First-principles data

Crystal  Space group  Method  Result  lab value
BaAuSb  I41md  r2SCAN+rVV10  principal component of the electric field gradient at the barium site 3.82 ×10²¹ V/m²; η of the EFG at Ba 0.99; magnitude of the Ba quadrupole coupling constant 21.8 MHz; highest-frequency Ba NQR line 12.5 MHz; principal component of the electric field gradient at the antimony site -26.5 ×10²¹ V/m²; η of the EFG at Sb 0.13  -
La2O2S  P63/mmc  r2SCAN shifted to the HSE06 gap  RI at 589 nm (polarization ⊥ c) 2.21; refractive index n in the crystallographic c direction at λ = 589 nm 2.24  La2O2S (P-3m1): refractive index 2.21
Mg2Au9Zn  P4/mmm  r2SCAN  average volume of magnesium atoms by Bader partitioning 5.6 Å3; average volume of gold atoms by Bader partitioning 20.2 Å3; average volume of zinc atoms by Bader partitioning 11.8 Å3  -
Sr2Ca17  R-3m  r2SCAN  μ_0M_s 0.011 T; spin polarization of the density of states at the Fermi level -2 %  -